Calculated properties

formula  system  method  remark  Bader charge of the reacting W atom at the transition state [e]  Bader charge of the reacting Mo atom at the transition state [e]  Bader charge of the reacting Br atom at the transition state [e]
bare W(110)  reaction MoO2Br2 → MoO2Br* + Br* at a full inhibitor layer of bis(dimethylamino)dimethylsilane (bound by SiMe2(NMe2)2 → SiC4H12N* + C2H6N*; 1.3 per nm²), less one molecule per cell,, 1.48 nm² cell  r²SCAN+rVV10  an unconfirmed saddle; other bonds change too  0.00  1.47  -0.54